Calculated properties

## BN in F-43m, B on N's site, charge -1, spin 1/2, about C3v symmetry, nucleus: B with 4 N at 1.56 to 1.57 Å, 4.02 Å from the atom with the most spin, mean of 3 alike
r2SCAN on HSE06 geometries results
quadrupole coupling eQVzz/h of ¹¹B: -0.09 MHz
net spin on the atom (in its Voronoi cell): 0.012 electrons